Calculated properties

ScIn$_3$N$_4$ in #215; GGA-PBEsol (remark: without LO-TO splitting); highest optical phonon frequency at Γ 610 cm^-1